K2PtC2 (space group P-3m1) by DFT-r2SCAN -> calculated band gap Eg 1.09 eV